When gaseous AlH2Ph is calculated with PBE0-D3(BJ), the distance from the central Al to the ligand H atom is 1.587 angstrom, the distance from the central Al to the ligand C atom is 1.939 angstrom, the q(Al) of the central atom, IAO is 0.80 e and the atoms-in-molecules (AIM) charge of the central Al atom is 2.25 e.
When gaseous AlH(vinyl) (name: hydrido(vinyl)aluminium) is calculated with ωB97X-D3(BJ), the central atom–ligand distance d(Al–H) is 1.604 angstrom, the central atom–ligand distance d(Al–C) is 1.952 angstrom and the C–Al–H angle is 114 °.
When gaseous AlH(SiMe3) (name: hydrido(trimethylsilyl)aluminium) is calculated with ωB97X-D3(BJ), the central atom–ligand distance d(Al–H) is 1.612 angstrom, the internuclear separation R(Al–Si) is 2.464 angstrom and the H–Al–Si angle is 118 °.
We ran ωB97X-D3(BJ) on the transition state for formation of Al(SiH3)(CH3)2 and H2 from AlH(CH3)2 and SiH4 by homogeneous vapor-phase silylation (on the singlet potential energy surface) and found that its r(Al–H) for the bond being broken is 1.73 angstrom, its bond order (Mayer) of the Al–H bond undergoing cleavage is 0.52, its r(H–Si) for the bond being broken is 1.90 angstrom, its bond order (Mayer) of the H–Si bond undergoing cleavage is 0.33, its forming Al–Si bond length is 2.61 angstrom and its Mayer bond order between the bond-forming Al and Si atoms is 0.52.
We ran ωB97X-D3(BJ) on gaseous AlH(NCO)⁻ (singlet, anion of: hydrido(isocyanato)aluminium) and found that its internuclear separation R(Al–H) is 1.688 angstrom, its internuclear separation R(Al–N) is 1.924 angstrom and its H–Al–N angle is 94 °.
When gaseous AlH3(OMe2) (name: (dimethyl ether)trihydridoaluminium) is calculated with ωB97X-D3(BJ), the central atom–ligand distance d(Al–H) is 1.599 angstrom, the internuclear separation R(Al–O) is 1.981 angstrom, the smallest H–Al–H valence angle is 117 °, the largest hydrogen–aluminum–hydrogen bond angle is 119 °, the narrowest H–Al–O angle is 98 ° and the θ_max(H–Al–O) is 99 °.
When gaseous AlH2(nPr)⁺ (doublet, cation of: dihydrido(propyl)aluminium) is calculated with ωB97X-D3(BJ), the central atom–ligand distance d(Al–H) is 1.558 angstrom, the central atom–ligand distance d(Al–C) is 2.205 angstrom, the narrowest C–Al–H angle is 106 °, the θ_max(C–Al–H) is 107 ° and the θ_H-Al-H is 145 °.
When gaseous AlH2(NEtMe2) (name: (ethyldimethylamine)dihydridoaluminium) is calculated with ωB97X-D3(BJ), the central atom–ligand distance d(Al–H) is 1.613 angstrom, the internuclear separation R(Al–N) is 2.078 angstrom, the θ_H-Al-H is 117 ° and the H–Al–N angle is 97 °.